Computed values

With DFT-PBE, we obtain for BiSc2GaN4 in C2/m a harmonic mean of the directional hole effective masses of 0.499 m_e.
With vdW-DF-cx, we obtain for Li$_{5}$O$_{5}$Sb in C2/m a harmonic mean of the directional hole effective masses of 1.596 m_e.
Calculations on O$_{2}$SnSr in P4mm with DFT (LDA) (remark: doubtful) yield a harmonic mean of the directional hole effective masses of 0.667 m_e.
Calculations on GeO$_{4}$Si in P2 (-1.5% uniaxial strain along [001]) with DFT (LDA) (remark: doubtful) yield a harmonic mean of the directional hole effective masses of 4.557 m_e.
With mBJ, we obtain for Al3InN4 in Cm (+1.5% uniaxial strain along [010], other dimensions held) (remark: doubtful) a harmonic mean of the directional hole effective masses of 1.432 m_e.
With DFT-PBE, we obtain for rhombohedral perovskite lanthanum gallium oxide (-0.75% uniaxial strain along [0001]) (remark: doubtful) a harmonic mean of the directional hole effective masses of 1.336 m_e.
Calculations on AgAsO3 in R3m with DFT-PBE (remark: doubtful: it relaxed to a cell whose proportions differ from the given one's by over 8%) yield a harmonic mean of the directional hole effective masses of 6.780 m_e.
With DFT (r2SCAN), we obtain for LaN$_{2}$OTa in Fmmm (-1% uniaxial strain along [010]) (remark: doubtful) a harmonic mean of the directional hole effective masses of 0.317 m_e.
Calculations on ilmenite-type ZnGeO3 in R-3 with DFT (LDA) yield a harmonic mean of the directional hole effective masses of 2.563 m_e.
Calculations on Pb3ZrTi2O9 in Pm with DFT-PBE (remark: doubtful) yield a harmonic mean of the directional hole effective masses of 0.498 m_e.
With DFT-PBEsol, we obtain for BaO$_{6}$PbTi$_{2}$ in Pm (-1.5% biaxial strain in the (001) plane) a harmonic mean of the directional hole effective masses of 0.600 m_e, an energy relative to the unstrained structure of 5.882 meV per atom and an avg. in-plane stress (+ = tension) of -5.054 GPa.
Calculations on AsI$_{3}$ (arsenic(III) iodide) in R$\bar{3}$ with rev-vdW-DF2 yield a harmonic mean of the directional hole effective masses of 0.952 m_e.